DFT results

At the DFT (PBEsol) level, Ga2AlPAs2 [P3m1] (+1.5% biaxial strain in the (11-20) plane) (remark: doubtful) shows a low-frequency dielectric constant of 13.9.

In the lab, unstrained InGaO3 (β-Ga2O3 type, C2/m) shows a band gap of 3.3 eV (approximate). At the HSE06@PBE level, InGaO3 [R-3] (+2.4% biaxial strain in the (0001) plane) shows a calculated electronic band gap of 2.59 eV.

At the DFT (PBEsol) level, tetragonal Cu4OCl2 [I4/mmm, No. 139] (remark: doubtful: the gap is so narrow that the bands may be crossed or inverted) shows a calculated electronic band gap of 0.09 eV.

At the DFT (PBEsol) level, rhombohedral ZrSnS2 [R-3m, No. 166] (under 2 GPa) shows an a of 3.429 Å, a length of lattice vector c of 24.43 Å, a density of 5.490 g/cm3, an average nearest-neighbour interatomic distance of 2.701 Å, a shortest S–X distance (X in the first shell) of 2.547 Å and a distance from S to its farthest first-shell neighbor of 2.547 Å.